Computed values

Compound; Space group; System; Functional; Remark; Result
monoclinic ZrO2; -; magnesium-silicon pair (Mg_{Zr}–Si_{Zr}), charge -1, spin 1/2, about C1 symmetry, nucleus: O with 1 Si at 1.60 Å, 1 Zr at 2.10 Å and 1 Mg at 2.18 Å, 2.7 Å from the atom with the most spin; PBEsol on HSE06 geometries; this charge is never the stable one; "isotropic ¹⁷O hyperfine coupling a -3.88 MHz; axial ¹⁷O hyperfine coupling b (A∥ = a + 2b) -7.50 MHz; quadrupole coupling eQVzz/h of ¹⁷O -2.68 MHz; net spin on the atom (in its Voronoi cell) 0.044 electrons"
sapphire (Al2O3); -; platinum-on-aluminum substitution (Pt_{Al}), charge +2, spin 1/2, about C1 symmetry, nucleus: O with 3 Al at 1.89 to 2.18 Å and 1 Pt at 1.90 Å, 1.9 Å from the atom with the most spin; DD-PBE0 on HSE06 geometries; -; "isotropic ¹⁷O hyperfine coupling a -37.9 MHz; axial ¹⁷O hyperfine coupling b (A∥ = a + 2b) -63.8 MHz; quadrupole coupling eQVzz/h of ¹⁷O 6.50 MHz; net spin on the atom (in its Voronoi cell) 0.377 electrons"
alpha-quartz SiO2; -; germanium-sulfur pair (Ge_{Si}–S_{O}), charge -1, spin 1/2, about C1 symmetry, nucleus: O with 1 Si at 1.58 Å and 1 Ge at 1.82 Å, 1.82 Å from the atom with the most spin; r2SCAN on HSE06 geometries; "a lower, rearranged state exists; in a test radical the isotropic part was over 25% off the all-electron value"; "isotropic ¹⁷O hyperfine coupling a -29.1 MHz; axial ¹⁷O hyperfine coupling b (A∥ = a + 2b) -2.35 MHz"
cubic Y2O3; Ia-3; scandium-on-yttrium substitution (Sc_{Y}), charge +1, spin 1/2, on the Y site with 6 O at a mean 2.28 Å, about C1 symmetry, nucleus: O with 1 Sc at 2.18 Å and 3 Y at 2.27 to 2.38 Å, 2.85 Å from the atom with the most spin; PBEsol on HSE06 geometries; -; "isotropic ¹⁷O hyperfine coupling a -5.23 MHz; axial ¹⁷O hyperfine coupling b (A∥ = a + 2b) -13.8 MHz; quadrupole coupling eQVzz/h of ¹⁷O 1.45 MHz; net spin on the atom (in its Voronoi cell) 0.091 electrons"
polar orthorhombic HfO2; Pca21; carbon-vacancy pair (C_{O}–v_{O}), charge +1, spin 1/2, on the O site with 4 Hf at a mean 2.18 Å and the O site with 4 Hf at a mean 2.18 Å, about C1 symmetry, nucleus: O with 3 Hf at 2.02 to 2.21 Å, 2.51 Å from the atom with the most spin; r2SCAN on HSE06 geometries; "this charge is never the stable one; the electron may be partly the host's own; in a test radical the isotropic part was over 25% off the all-electron value"; "isotropic ¹⁷O hyperfine coupling a -45.0 MHz; axial ¹⁷O hyperfine coupling b (A∥ = a + 2b) -12.5 MHz"
rutile SnO2; P42/mnm; nitrogen-antimony pair (N_{O}–Sb_{Sn}), charge +1, spin 1/2, about Cs symmetry, nucleus: O with 1 Sb at 2.01 Å and 2 Sn at 2.09 to 2.13 Å, 2.62 Å from the atom with the most spin; HSE; -; "isotropic ¹⁷O hyperfine coupling a 5.33 MHz; axial ¹⁷O hyperfine coupling b (A∥ = a + 2b) -1.39 MHz; quadrupole coupling eQVzz/h of ¹⁷O 6.82 MHz; field-gradient asymmetry η 0.52; net spin on the atom (in its Voronoi cell) -0.001 electrons; net s spin on the atom (in its PAW sphere) -0.001 electrons"
beta-Ga2O3; C2/m; lithium-titanium pair (Li_{Ga}–Ti_{Ga}), charge +1, spin 1, on the Ga site with 4 O at a mean 1.84 Å and the Ga site with 6 O at a mean 2.00 Å, about C1 symmetry, nucleus: O with 3 Ga at 1.85 to 2.01 Å, 3.93 Å from the atom with the most spin; HSE; -; "isotropic ¹⁷O hyperfine coupling a -21.1 MHz; axial ¹⁷O hyperfine coupling b (A∥ = a + 2b) -14.3 MHz; quadrupole coupling eQVzz/h of ¹⁷O 2.68 MHz; field-gradient asymmetry η 0.13; net spin on the atom (in its Voronoi cell) 0.164 electrons; net s spin on the atom (in its PAW sphere) 0.006 electrons"
MgO; Fm-3m; Cr on Mg's site, charge +2, spin 1, about C2h symmetry, nucleus: O with 6 Mg at 2.09 to 2.12 Å, 3.62 Å from the atom with the most spin, mean of 4 alike; DD-PBE0 on HSE06 geometries; -; "isotropic ¹⁷O hyperfine coupling a -0.19 MHz; axial ¹⁷O hyperfine coupling b (A∥ = a + 2b) -0.21 MHz; quadrupole coupling eQVzz/h of ¹⁷O -0.08 MHz; net spin on the atom (in its Voronoi cell) 0.000 electrons"
tetragonal GeO2; -; nitrogen-vacancy pair (N_{O}–v_{O}), charge 0, spin 1/2, about C2v symmetry, nucleus: O with 3 Ge at 1.88 to 1.92 Å, 3.52 Å from the atom with the most spin, mean of 2 alike; PBEsol on HSE06 geometries; this charge is never the stable one; "isotropic ¹⁷O hyperfine coupling a -30.7 MHz; axial ¹⁷O hyperfine coupling b (A∥ = a + 2b) -2.30 MHz; quadrupole coupling eQVzz/h of ¹⁷O 8.36 MHz; net spin on the atom (in its Voronoi cell) 0.020 electrons"
hexagonal La2O3; P-3m1; silicon-oxygen pair (Si_{La}–O_{i}), charge +2, spin 1/2, about Cs symmetry, nucleus: O with 1 O at 1.32 Å and 5 La at 2.58 to 3.20 Å, 1.32 Å from the atom with the most spin; DD-PBE0 on HSE06 geometries; -; "isotropic ¹⁷O hyperfine coupling a -30.4 MHz; axial ¹⁷O hyperfine coupling b (A∥ = a + 2b) -63.9 MHz; quadrupole coupling eQVzz/h of ¹⁷O -14.1 MHz; net spin on the atom (in its Voronoi cell) 0.353 electrons"
HfZrO4; Pc; Y on Zr's site next to interstitial H, polar orthorhombic phase, Hf and Zr in alternate (001) planes, charge -1, spin 1/2, about C1 symmetry, nucleus: O with 1 H at 1.01 Å, 2 Hf at 2.11 to 2.25 Å and 1 Y at 2.36 Å, 3.32 Å from the atom with the most spin; HSE; this charge is never the stable one; "isotropic ¹⁷O hyperfine coupling a -83.2 MHz; axial ¹⁷O hyperfine coupling b (A∥ = a + 2b) -11.5 MHz; quadrupole coupling eQVzz/h of ¹⁷O -6.13 MHz; field-gradient asymmetry η 0.34; net spin on the atom (in its Voronoi cell) 0.070 electrons; net s spin on the atom (in its PAW sphere) 0.009 electrons"
ZrSiO4; I41/amd; aluminum-on-silicon substitution (Al_{Si}), charge +1, spin 1, about C2 symmetry, nucleus: O with 1 Al at 1.79 Å and 2 Zr at 2.23 to 2.38 Å, with the most spin, mean of 2 alike; HSE; a lower, rearranged state exists; "isotropic ¹⁷O hyperfine coupling a -23.6 MHz; axial ¹⁷O hyperfine coupling b (A∥ = a + 2b) -62.2 MHz; quadrupole coupling eQVzz/h of ¹⁷O -14.4 MHz; field-gradient asymmetry η 0.18; net spin on the atom (in its Voronoi cell) 0.849 electrons; net s spin on the atom (in its PAW sphere) 0.012 electrons"
bixbyite In2O3; -; vanadium-on-indium substitution, charge 0, spin 1, on the In site with 6 O at a mean 2.19 Å, about C2 symmetry, nucleus: O with 1 V at 2.07 Å and 3 In at 2.17 to 2.25 Å, 2.07 Å from the atom with the most spin, mean of 2 alike; PBEsol on HSE06 geometries; -; "isotropic ¹⁷O hyperfine coupling a -2.41 MHz; axial ¹⁷O hyperfine coupling b (A∥ = a + 2b) 1.48 MHz; quadrupole coupling eQVzz/h of ¹⁷O 2.10 MHz; net spin on the atom (in its Voronoi cell) 0.003 electrons"
HfSiO4; I41/amd; lanthanum-on-hafnium substitution (La_{Hf}), charge +1, spin 1, about C1 symmetry, nucleus: O with 1 Si at 1.60 Å, 1 Hf at 2.12 Å and 1 La at 2.44 Å, 2.41 Å from the atom with the most spin; DD-PBE0 on HSE06 geometries; the defect's images may have set the spin's place; "isotropic ¹⁷O hyperfine coupling a -2.81 MHz; axial ¹⁷O hyperfine coupling b (A∥ = a + 2b) -7.99 MHz; quadrupole coupling eQVzz/h of ¹⁷O 3.58 MHz; net spin on the atom (in its Voronoi cell) 0.087 electrons"